Calculated properties

- Ir5Co3 (P4/mmm): BEEF-vdW calculated VBM–CBM gap 0.00 eV
- CuHf₄C₂S (P6̄m2): MACE-MPA-0 (machine-learned potential) ΔEf -0.92 eV atom⁻¹
- Sn₂SSe₂Te (P3m1): rev-vdW-DF2 ΔEf -0.27 eV atom⁻¹
- AgAu₂W (P4/mmm): AM05 volume per atom 16.3 Å^3/atom
- NbGaSr₂O₆ (I4/m): DFT (r2SCAN) volume per atom 12.3 Å^3/atom
- Zn₂PbRbCsS₄ (Cm): PET-OMAD-S (machine-learned potential) GH 16.72 GPa, E_VRH 42.08 GPa, maximum zone-centre vibrational frequency of the computational cell 316.6 cm⁻¹, Poisson's ratio (Voigt–Reuss–Hill average) 0.259, longitudinal wave speed cL in a polycrystal 3.260 km s⁻¹, transverse elastic wave velocity in the polycrystal 1.861 km s⁻¹
- Na2Pd3O4 (Immm), -2% uniaxial strain along [001]: r²SCAN+D3(BJ) volume per atom 11.8 Å^3/atom
- Rh₄TiIn₃ (P4/mmm): hybrid DFT (HSE06) volume per atom 15.9 Å^3/atom